HSE06 gives Ag2Ga4As2SeS3 [C2] a calculated band gap of 1.08 eV.